Calculated properties

At the r2SCAN+rVV10 level, Ge(100)-(2×1), with one Cl on each dimer atom, after adsorbing 18.8 O per nm² (1.28 nm² cell) (remark: a rebuilt layer, which a real surface needn't reach) shows an avg. Bader charge of added O (bonded to 2 Ge, ≥1 of them > 0.6 Å above it) of -1.27 e and an average O-Ge bond length for added O bonded to 2 Ge (at least one of them more than 0.6 Å above the O) of 1.766 Å. According to r2SCAN+rVV10, initially clean GaN(10-10) after adsorption of 18.3 H atoms per nm² (0.99 nm² cell) (remark: a rebuilt layer, which a real surface needn't reach) has a mean atoms-in-molecules (AIM) charge by Bader partitioning for added H with N coordination number 1 of 0.38 e and a r(H-N), average bond length for added H atoms bonded to 1 N of 1.022 Å. According to r2SCAN+rVV10, initially bare α-Al2O3(0001), after replacing 7.3 O per nm² by S (1.37 nm² cell) (remark: a rebuilt layer, which a real surface needn't reach) has a mean atoms-in-molecules (AIM) charge by Bader partitioning for added S with Al coordination number 3 of -1.57 e and a r(S-Al), average bond length for added S atoms bonded to 3 Al of 2.339 Å.